Q: What does transition-state theory on CCSD(T)//PBE0-D3(BJ) give for the gas-phase reaction PH2(NH2) → PH + NH3 (remark: not checked against measurements; the products need a change of spin)?
A: The log10 of the high-pressure rate constant in s⁻¹ (200 °C) is -13.7, the log10 of the high-pressure rate constant in s⁻¹ (300 °C) is -9.0 and the log10 of the high-pressure rate constant in s⁻¹ (400 °C) is -5.6.

Task: estimate the optB88-vdW//rev-vdW-DF2 result for the conversion of adsorbed RhCl(CO)2 and adsorbed AlCl3 into adsorbed AlCl4 and adsorbed Rh(CO)2 on Al/Rh-terminated RhAl(110) (remark: this method puts whole depositions too far uphill).
Answer: reaction energy (each species adsorbed separately) -0.40 eV

Task: estimate the r2SCAN with HSE06 band edges result for an interstitial Mg atom in orthorhombic tritantalum pentanitride (with the pure elements as reservoirs) (remark: a lower state may be missing; not checked against measurements).
Answer: formation energy with Fermi level in mid gap -2.46 eV and most stable charge with Fermi level in mid gap 2 e

Task: estimate the r²SCAN result for an O atom (bonded to 2 Ga and 1 Zn; 3.69 Å from the defect) at an O vacancy holding two H (charge +2; as one H on metal and a hydroxyl; the missing O was bonded to 4 Zn; nearest metals Zn at 2.1 Å, Zn at 2.2 Å, Zn at 2.3 Å, Zn at 2.8 Å and Zn at 3.7 Å) in amorphous GaZnO_x (Ga/Zn = 1/5) (remark: such values missed their lab check; a learned potential made the glass).
Answer: quadrupole coupling C_Q of ¹⁷O 5.12 MHz and field-gradient asymmetry η 0.82

Q: What does binary-encounter-Bethe (BEB) theory on Hartree-Fock orbitals with an ωB97M-V threshold give for gaseous Os(OH) (name: hydroxoosmium) (remark: not checked against measurements; its ionization threshold is unsure; Hartree-Fock's electronic state may differ from DFT's)?
A: The electron-impact ionization rate coefficient (Maxwellian electrons, kT = 2 eV) is 4.1e-16 m³/s, the electron-impact ionization rate coefficient (Maxwellian electrons, kT = 3 eV) is 2.6e-15 m³/s, the electron-impact ionization rate coefficient (Maxwellian electrons, kT = 5 eV) is 1.4e-14 m³/s and the electron-impact ionization rate coefficient (Maxwellian electrons, kT = 10 eV) is 6e-14 m³/s.

Task: estimate the HSE06 result for Chevrel-phase Mo6NaSe8 (r2SCAN structure).
Answer: product ρλ of resistivity and mean free path (constant mean free path, along a) 43.2 ×10⁻¹⁶ Ω m², product ρλ of resistivity and mean free path (constant mean free path, along c) 73.3 ×10⁻¹⁶ Ω m² and product ρλ of resistivity and mean free path (constant mean free path, from the conductivity's mean over directions) 50.1 ×10⁻¹⁶ Ω m²

Q: What does B2GP-PLYP-D3(BJ)//ωB97X-D3(BJ) give for the gas-phase dissociation PbF3 → PbF2 + F (remark: not checked against measurements)?
A: The bond dissociation energy at 0 K is 1.28 eV.

Task: estimate the r2SCAN-D4//PBE0-D3(BJ) result for the gas-phase reaction Si2H6 → SiH2 + SiH4.
Answer: reaction enthalpy at 298 K 248.5 kJ/mol

Q: What does HSE06 give for C on S's site in free-standing monolayer WS2 (2H) under 4% biaxial tension?
A: The most stable charge with Fermi level in mid gap is 0.00 e, the highest stable charge is 0.00 e and the lowest stable charge is -1 e.

Q: What does r2SCAN+rVV10 give for a freestanding (100)-oriented monoclinic ZrO2 (P21/c) thin film with a thickness of 6 cation layers (with 1 × (3 O replaced by 2 N) on each face per 28 Å² cell) (remark: not checked against measurements)?
A: The mean bond length in cation layer 1 (counted from the surface, mean of both faces) is 2.057 Å, the mean bond length in cation layer 2 (counted from the surface, mean of both faces) is 2.161 Å and the mean bond length in cation layer 3 (counted from the surface, mean of both faces) is 2.143 Å.

Q: What does r2SCAN molecular dynamics give for one impact of a neutral 14.3 eV Xe atom on bare (111) face of Pt (incident at 45° from the normal, on a line that passes 0.94 Å from Pt at the top and 1.90 Å from Pt at the top, slab at 0 K, depths below the host's highest atom, negative above it) (remark: one trajectory, not a mean)?
A: The distance from the projectile to its nearest atom (at 1.3 fs) is 4.44 Å, the distance from the projectile to its nearest atom (at 16.5 fs) is 3.83 Å, the distance from the projectile to its nearest atom (at 30.6 fs) is 3.30 Å, the distance from the projectile to its nearest atom (at 44.7 fs) is 2.81 Å, the distance from the projectile to its nearest atom (at 59 fs) is 2.42 Å and the distance from the projectile to its nearest atom (at 74 fs) is 2.23 Å.

Task: estimate the r2SCAN-D4/SMD//B3LYP-D4 result for the aqueous cleavage of the Si-O bond of Si(CH3)2-O in the ring Si(CH3)2O(SiH2O)2 (a cluster model of a low-k organosilicate) by OH⁻ (3 further explicit waters, etchant at 1 mol/L, associative path) (remark: this method missed its lab check).
Answer: Gibbs energy of the reactant complex relative to the separated reactants (25 °C) 33.3 kJ/mol, Gibbs energy of the first transition state relative to the separated reactants (Si-O forms, 25 °C) 56.4 kJ/mol, Gibbs energy of the intermediate relative to the separated reactants (adduct, 25 °C) 42.8 kJ/mol, Gibbs energy of the second transition state relative to the separated reactants (Si-O breaks, 25 °C) 46.9 kJ/mol and Gibbs energy of the product complex relative to the separated reactants (25 °C) -25.3 kJ/mol

Q: What does HSE06 give for H at an interstitial site in amorphous In-Ga-Zn oxide (In:Ga:Zn = 2:1:2 at. ratio) (161-atom sample no. 4, Fermi level at the conduction band minimum, against ½H2) (remark: a learned potential made the glass; the activation energy is too high, to judge by measurements; corrected for the glass's own relaxation)?
A: The lowest formation energy plus long-range migration barrier (charge +1) is -0.17 eV.

Task: estimate the rev-vdW-DF2 result for an atomic N adlayer on the Ni/Si-terminated NiSi(010) surface (b < a < c) (1.16 nm² cell) (remark: the surface itself rearranges; lies above a mixture of thinner and denser layers in rev-vdW-DF2).
Answer: work function (14.7 per nm²) 5.52 eV and mean Bader charge per adsorbate (14.7 per nm²) -1.84 e

Task: estimate the RPBE//rev-vdW-DF2 result for the elementary step HCOOH* → HCOO* + H* over Mo(110) in the presence of 1.7 adsorbed PhEt molecules per nm² (1.75 nm² cell, PhEt: ethylbenzene) (remark: the search may have missed a lower arrangement of the layer; the clean surface's cell may differ in width).
Answer: energy of the transition state less that on the clean surface, both relative to the gas 0.29 eV

Q: What does r²SCAN give for a Zn atom (bonded to 4 O; 2.65 Å from the defect) at an O vacancy holding two H (charge +2; as one H on metal and a hydroxyl; the missing O was bonded to 1 Ga and 3 Zn; nearest metals Zn at 1.8 Å, Zn at 1.9 Å, Zn at 2.7 Å, Ga at 3.1 Å and In at 3.4 Å) in amorphous InGaZnO4 (remark: such values missed their lab check; a learned potential made the glass)?
A: The quadrupole coupling C_Q of ⁶⁷Zn is -22.5 MHz and the field-gradient asymmetry η is 0.78.

Q: What does LDA on rescaled PBEsol geometries give for the (553) surface of Al (space group Fm-3m) (unreconstructed, vicinal to (111)) (remark: not checked against measurements)?
A: The work function is 4.2 eV.
As measured, Al (Fm-3m) has a work function of 4.41 eV.

Task: estimate the PBE0-D3(BJ)//ωB97X-D3(BJ) result for the gas-phase dissociative electron attachment e⁻ + CF3SH → CF3S + H⁻ (parent molecule: trifluoromethanethiol) (remark: not checked against measurements).
Answer: thermochemical threshold energy at 0 K 3.16 eV

Task: estimate the LAK result for interstitial H in a stack of orthorhombic Hf0.5Zr0.5O2 between TiN(111) electrodes with 5.6 more O per nm² (2.6 Å inside the electrode from interface 1, 6.3×10¹³ per cm²) (remark: one site in one model; the oxide holds a little charge at the Fermi level; only its sign was checked against measurements).
Answer: shift of the electron barrier (positive if the effective work function rises) 0.03 eV

Task: estimate the RPBE on PBEsol geometries result for substitutional Ir solute on the Ru site at the core of a basal-slip ⟨a⟩ edge dislocation in elemental ruthenium (space group P63/mmc) (Burgers vector 1/3⟨11-20⟩, line along ⟨1-100⟩, glide plane (0001), one defect per 9.3 Å of line) (remark: the same calculation in r2SCAN missed its lab check in other metals).
Answer: binding energy to the dislocation (positive if they attract) 0.06 eV

Task: estimate the HSE06 on r2SCAN geometries result for an O atom (bonded to 1 In and 2 Ga; to 1 In and 3 Ga without the defect; 3.74 Å from the defect) at interstitial H (charge -1; as a hydroxyl; nearest metals Ga at 2.4 Å, Ga at 2.4 Å, Ga at 2.4 Å, Ga at 2.5 Å and Ga at 2.8 Å) in amorphous phase of In-Ga-Zn-O with 1:4:1 cation stoichiometry (remark: such values missed their lab check; a learned potential made the glass; it may ionize in a larger cell; metals trap two of the electrons, and in HSE06 such forms are almost never as stable as charge +1).
Answer: quadrupole coupling C_Q of ¹⁷O 4.43 MHz

Q: What does rev-vdW-DF2 give for H2O on clean TiC(100) (coverage 0.82 per nm², intact)?
A: The shortest bond from adsorbate O to surface Ti is 2.31 Å.

Task: estimate the r2SCAN+rVV10 result for a freestanding (111)-oriented nonpolar Pbcn Hf0.5Zr0.5O2 thin film with a thickness of 2 cation layers (indexed on a 4.9 × 5.7 × 5.2 Å cell, Hf and Zr in alternate planes, bare) (remark: not checked against measurements; the film left that phase as it relaxed, and what it became depends on the search).
Answer: mean bond length of O bound to 2 cations (at the surface) 2.00 Å, mean Bader charge of O bound to 2 cations (at the surface) -1.27 e, mean bond length of O bound to 3 cations (at the surface) 2.14 Å, mean Bader charge of O bound to 3 cations (at the surface) -1.32 e, mean bond length of O bound to 4 cations (at the surface) 2.21 Å and mean Bader charge of O bound to 4 cations (at the surface) -1.33 e

Task: estimate the harmonic transition-state theory on r2SCAN+rVV10//rev-vdW-DF2 result for *CH2C(C)O + *O → *CHC(C)O + *OH on Rh(211) (remark: the same calculation in rev-vdW-DF2 missed its lab check on barriers; the slab's lower magnetic state isn't used).
Answer: log10 of the forward rate constant in s⁻¹ (200 °C, per site at unit coverages) -4.4, log10 of the forward rate constant in s⁻¹ (300 °C, per site at unit coverages) -1.4, log10 of the forward rate constant in s⁻¹ (400 °C, per site at unit coverages) 0.7 and log10 of the backward rate constant in s⁻¹ (300 °C, per site at unit coverages) -2.7